Computed values

crystal; system; method; remark; result
amorphous Al2O3 with 7.2 OH per nm²; "reaction O-[C4H12NSi]* + HfCl4 → O-HfCl3* + [C4H12NSi]Cl at a full inhibitor layer of bis(dimethylamino)dimethylsilane (bound by SiMe2(NMe2)2 + H* → SiC4H12N* + C2H7N; 1.8 per nm²), 1.11 nm² cell"; HSE06-D3(BJ)//r²SCAN+rVV10; "not checked against measurements; an unconfirmed saddle; one patch of a glass that a learned potential made; the slab has a lower form"; "TS energy relative to separated reactants 0.54 eV; energy barrier with respect to the adsorbed state 2.14 eV"
bare Ru(0001); "reaction Hf(NEtMe)4 → C12H31HfN4* + H* (by C-H scission; Hf(NEtMe)4 = tetrakis(ethylmethylamido)hafnium) at a full inhibitor layer of bis(dimethylamino)dimethylsilane (bound by SiMe2(NMe2)2 → SiC6H17N2* + ½ H2; 1.9 per nm²), less one molecule per cell,, 1.57 nm² cell"; r²SCAN+rVV10; not checked against measurements; "TS energy relative to separated reactants -0.57 eV; energy barrier with respect to the adsorbed state 0.86 eV; ΔE‡ shift of the TS level by the inhibitor (inhibited − uninhibited, best site on each) 2.89 eV; E(adsorbed products) − E(separated reactants) -1.43 eV"
amorphous Ta2O5 surface with an OH density of 4.7 nm⁻²; "reaction [C4H9S]* + MoCl5 → Cl* + [C4H9S]MoCl4 at a full inhibitor layer of butanethiol (bound by BuSH + OH* → C4H9S* + H2O; 3.1 per nm²), 1.27 nm² cell"; optB88-vdW//r²SCAN+rVV10; "not checked against measurements; a higher saddle may lie on the way; from a constrained structure, not a true saddle; one patch of a glass that a learned potential made; other bonds change too; the products lie above the transition state; the slab has a lower form"; TS energy relative to separated reactants -1.32 eV
H-free amorphous silicon oxycarbide with 9 at.% C (Si42C10O64 model); reaction Si-O + H2 → Si-H + H-O of one molecule with one Si-O bond, at one 1.61 Å bond picked as typical, with the attacked Si bonded to 4 O, and the leaving O to 2 Si at an angle of 129° to the bond; PBE0-D3(BJ) on r²SCAN+rVV10 geometries; "barely checked against measurements; the glass is a bond-switching model; probably about 0.2 eV too low, to judge by coupled cluster on molecules; the attacked bond doesn't fully break"; "energy of the activated complex relative to the free gas and the bare glass 2.56 eV; activation energy relative to the molecule's lowest-energy state next to the bond 2.29 eV"
amorphous Si3N4 surface with 4.3 NH2 nm⁻² and 4.3 NH nm⁻²; "reaction N-H* + Hf(NMe2)4 → N-Hf(NMe2)3* + HNMe2 (Hf(NMe2)4 = tetrakis(dimethylamido)hafnium) at a full inhibitor layer of 2,2,6,6-tetramethyl-3,5-heptanedione (enol) (bound by Hthd + NH2* → C11H19O2* + NH3; 1.7 per nm²), less one molecule per cell,, 1.16 nm² cell"; rev-vdW-DF2//r²SCAN+rVV10; "not checked against measurements; its edge-sharing tetrahedra may be unusually reactive; one patch of a glass that a learned potential made; the reference layer relaxed to a lower form; the slab has a lower form"; "TS energy relative to separated reactants 0.28 eV; energy barrier with respect to the adsorbed state 1.21 eV; ΔE‡ shift of the TS level by the inhibitor (inhibited − uninhibited, best site on each) 0.91 eV; E(adsorbed products) − E(separated reactants) -0.58 eV; E(separated products) − E(separated reactants) -0.21 eV"
amorphous SiO2 surface with an OH density of 4.1 nm⁻²; "reaction O-H* + Ru(PhEt)(Et-chd) → O-Ru(PhEt)(Et-chd·H)* (Ru(PhEt)(Et-chd) = (1-ethyl-1,4-cyclohexadiene)(ethylbenzene)ruthenium) at a full inhibitor layer of (dimethylamino)trimethylsilane (bound by SiMe3(NMe2) + H* → SiC3H9* + C2H7N; 2.8 per nm²), 1.45 nm² cell"; rev-vdW-DF2//r²SCAN+rVV10; "not checked against measurements; a higher saddle may lie on the way; a spectator ligand has slipped on or left its metal; an unconfirmed saddle; one patch of a glass that a learned potential made; the slab has a lower form"; "TS energy relative to separated reactants 3.26 eV; ΔE‡ shift of the TS level by the inhibitor (inhibited − uninhibited, best site on each) 3.90 eV"
clean Cu(111) surface; "reaction HfCp(NMe2)3 → Hf(C5H5)(NMe2)2* + NMe2* (HfCp(NMe2)3 = (cyclopentadienyl)tris(dimethylamido)hafnium) at a full inhibitor layer of hexanethiol (bound by HexSH → C6H13S* + ½ H2; 6.1 per nm²), less one molecule per cell,, 1.48 nm² cell"; optB88-vdW//r²SCAN+rVV10; "not checked against measurements; a lower path may exist; a surface atom is drawn up, over an unknown barrier; from a constrained structure, not a true saddle; the inhibitors move aside, over an unknown barrier"; "TS energy relative to separated reactants 6.98 eV; energy barrier with respect to the adsorbed state 7.81 eV; ΔE‡ shift of the TS level by the inhibitor (inhibited − uninhibited, best site on each) 7.38 eV"
amorphous TiO2 surface with an OH density of 4.1 nm⁻²; "reaction MoCl5 → MoCl4* + Cl* at a full inhibitor layer of trimethoxy(propyl)silane (bound by Si(nPr)(OMe)3 + H* → SiC5H13O2* + CH4O; 2.0 per nm²), 1.46 nm² cell"; rev-vdW-DF2//r²SCAN+rVV10; "not checked against measurements; from a constrained structure, not a true saddle; one patch of a glass that a learned potential made; the true top may be higher"; "TS energy relative to separated reactants -0.66 eV; ΔE‡ shift of the TS level by the inhibitor (inhibited − uninhibited, best site on each) 0.44 eV"